DFT results

1. B<sub>2</sub>BaCo<sub>2</sub> (#139), B<sub>i</sub> diffusion, path: the easiest that leads in all three directions: r²SCAN on a learned potential's paths migration barrier in all three directions 0.96 eV
2. GeRhS<sub>3</sub> (#12): r²SCAN+rVV10 layer spacing in the crystal 9.65 Å, shortest contact between layers 3.40 Å
3. F<sub>5</sub>KLiY (#14), (010) face, F termination above Li, from the bulk band edges: DFT-HSE06 ionization potential 9.9 eV
4. SrZn2As2 (P-3m1), Zn on As's site: r²SCAN with HSE06 band edges emission width at 300 K (hole capture at charge -1) 0.28 eV